DFT results

PdCoO₂ delafossite
functional: DFT (LDA)
density of states within about 0.2 eV of the Fermi level: 0.152 states/eV per atom
mean Fermi velocity: 5.578 10⁵ m/s

GeSn₂Se₆ (#12)
functional: r2SCAN+rVV10
formation energy: -0.34 eV per atom

SnPbSi (P-3m1)
functional: SCAN+rVV10
volume: 30.7 Å³ per atom

MoCr8 (I4/mmm)
functional: PET-OMat-S (machine-learned potential)
shear modulus (Hill average): 112.8 GPa
Young's modulus (Hill average): 286.3 GPa
elastic constant C11: 406.9 GPa
elastic constant C12: 105.9 GPa
elastic constant C13: 108.0 GPa
elastic constant C33: 406.5 GPa

Li₂SrSnTe₂Se₂ (#42)
functional: DFT-r2SCAN
mean distance from Te to its 3 nearest neighbours: 2.754 Å

RbPtO₆I (#149), +0.8% biaxial strain in the (11-20) plane
functional: DFT-r2SCAN
lattice constant a: 5.213 Å
lattice constant c: 6.460 Å
density: 5.535 g/cm³
mean distance to the nearest neighbour: 2.033 Å
shortest distance from Rb to its first shell of neighbours: 2.887 Å
longest distance from Rb to its first shell of neighbours: 2.891 Å

In₃GaN₄ (#121), +3% biaxial strain in the (001) plane, other dimensions held
functional: DFT-r2SCAN
remark: doubtful: the gap is so narrow that the bands may be crossed or inverted
calculated band gap: 0.02 eV

MgBiSe₂Br (#12)
functional: PET-OMat-S (machine-learned potential)
lowest optical phonon at the zone centre (negative if imaginary): 32.99 cm⁻¹
mean lattice thermal conductivity at 300 K: 0.964 W/(m K)
mean lattice thermal conductivity at 300 K with a single isotope of each element: 0.970 W/(m K)

Ta₃Ni (#123)
functional: DFT-PBEsol
density: 15.70 g/cm³
mean distance to the nearest neighbour: 2.690 Å
lattice constant a: 2.779 Å
lattice constant c: 8.241 Å
mean distance from the Ta site to its first shell of neighbours: 2.909 Å

elpasolite cesium silver bismuth bromide, at 2 GPa
functional: DFT-PBEsol
bulk modulus: 37 GPa
experimental value: Cs2AgBiBr6 (Fm-3m) at ambient pressure: bulk modulus 27.3 GPa

Mn₂Fe₄AlIn₅ (#139)
functional: HSE12
remark: doubtful: it relaxed to a cell whose proportions differ from the given one's by over 8%
volume: 18.1 Å³ per atom

BaGa₂S₂Se₂ (#66), on the lattice of BaAl2S2Se2
functional: DFT-HSE06
calculated band gap: 3.22 eV

Ti₄PAsBiSb (#10)
functional: DFT-PBEsol
remark: without LO-TO splitting
highest zone-center phonon: 449 cm⁻¹

Ca₂Au (#64), -1% uniaxial strain along [100]
functional: PET-OMat-S (machine-learned potential)
volume: 34.6 Å³ per atom

CuAlO2 (Pna21)
functional: DFT-r2SCAN
electron effective mass: 0.55 electron masses

MgZnGeSiP₄ (#82)
functional: AK13
hole mass (harmonic mean over directions): 0.482 m_e